- NbFeSb(110) (F4̄3m) grown on BaTiO₃(010) (Amm2): r2SCAN+rVV10 interface separation energy 1.93 J/m^2, minimum interfacial distance 1.98 angstrom, interfacial dipole shift 0.842 eV
- Pm-3m Sr3BiN(110) on Fd-3m Si(100), fit 3: r2SCAN+rVV10 interface separation energy 1.61 J/m^2, minimum interfacial distance 1.74 angstrom, interfacial dipole shift -3.14 eV
- V₂B₃(010) (Cmcm) grown on LaCuOSe(100) (P4/nmm): r2SCAN+rVV10 (remark: this method failed a lab check: work of separation) interface separation energy 1.95 J/m^2
- TlBiS₂(101̄4) (R3̄m) grown on YNiSb(110) (F4̄3m): r2SCAN+rVV10 interface separation energy 1.46 J/m^2, minimum interfacial distance 2.31 angstrom, interfacial dipole shift 0.0886 eV
- Ba₂Nb₅O₉(001) (P4/mmm) grown on AlNbO₄(001) (C2/m): r2SCAN+rVV10 (remark: this method failed a lab check: work of separation) interface separation energy 0.935 J/m^2
- Au(111) (Fm3̄m) grown on HfS₃(001) (P2₁/m), coincidence cell 2: r2SCAN+rVV10 (remark: this method failed a lab check: work of separation) interface separation energy 0.562 J/m^2
- HfB₂(101̄1) (P6/mmm) grown on KZnF₃(100) (Pm3̄m): r2SCAN+rVV10 (remark: this method failed a lab check: work of separation) interface separation energy 1.69 J/m^2
- TaSb₂(001) (C2/m) grown on Ti₃InN(110) (Pm3̄m): r2SCAN+rVV10 interface separation energy 3.60 J/m^2, minimum interfacial distance 2.50 angstrom, V_CPD 0.283 eV
- P-3m1 BaMg2Bi2(0001) on R-3 MgTiO3(01-12), fit 2: r2SCAN+rVV10 interface separation energy 0.909 J/m^2, minimum interfacial distance 1.96 angstrom, interfacial dipole shift 0.477 eV
- BAs(110) (F4̄3m) grown on Ba₂ZrS₄(001) (I4/mmm): r2SCAN+rVV10 interface separation energy 0.657 J/m^2, minimum interfacial distance 1.98 angstrom, interfacial dipole shift 2.33 eV
- Fm-3m Co(100) on I4/mcm W2B(001): r2SCAN+rVV10 interface separation energy 6.00 J/m^2, minimum interfacial distance 2.15 angstrom, V_CPD -0.645 eV
- Fm-3m NaCl(100) on Cmce BaSiN2(010), fit 2: r2SCAN+rVV10 interface separation energy 0.385 J/m^2, minimum interfacial distance 2.61 angstrom, interfacial dipole shift 1.27 eV